When Ga4SnS4 [#82] is calculated with DFT-HSE06, the computed band gap is 2.34 eV.

We ran r2SCAN, for the best-conducting or the mean polarisation on Y2AsS [#166] and found that its energy of the lowest-lying plasmon mode for the most conducting or the mean polarization is 1.75 eV.

When KLiCuF5 [#38] is calculated with DFT-r2SCAN, the ρ is 3.48 g cm⁻³, the ΔE vs. competing phases is 98 meV per atom and the cohesive energy is 3.71 eV/atom.

When LiCdInSe3 [#8] is calculated with G0W0 with spin-orbit coupling, the computed band gap is 2.38 eV.

When Ba2HgGe2 [#65] is calculated with DFT-r2SCAN, the photon-energy span of the hyperbolic band is 0.39 eV, the CIELAB chroma is 3, the L* is 71, the CIE a* is -2, the CIELAB yellow-blue coordinate b* is 3 and the minimum plasma energy over polarizations is 2.06 eV.

When CaGaCl3 [#161] is calculated with DFT-r2SCAN, the net spin moment is 0.00 μ_B/atom.

When TiNF (titanium nitride fluoride) [#74] is calculated with HSE06, of the electrons alone, at long wavelengths, the Δn is 1.179 and the refractive index (RI) is 2.218.

We ran DFT-r2SCAN on ordered Zr0.25Ti0.75C [#221] and found that its ΔHf is -0.90 eV/atom.

When TiBeB [P63/mmc] is calculated with DFT-r2SCAN, the ρ is 3.87 g cm⁻³, the ΔE vs. competing phases is 86 meV per atom, the cohesive energy is 5.49 eV/atom and the DOS at EF is 0.29 per eV per atom.

When Rb3BN2 [#15] is calculated with DFT-r2SCAN, the ρ is 3.79 g cm⁻³, the ΔE vs. competing phases is 17 meV per atom and the cohesive energy is 3.49 eV/atom.

We ran DFT-r2SCAN on B-vanadium pentoxide and found that its hole effective mass in the heaviest direction is 4.32 m_e, its VB1–VB2 splitting at the VBM is 0.48 eV, its minimum energy separation to the next conduction band for states near the CBM is 0.16 eV, its minimum splitting between the top two valence bands near the VBM is 0.18 eV and its electron Fermi surface complexity factor is 3.9.

We ran HSE06+D3 on AsSI (arsenic sulfoiodide) [#14] and found that its computed Eg (direct) is 2.69 eV, its ρ is 4.81 g cm⁻³ and its ΔE vs. competing phases is -22 meV per atom.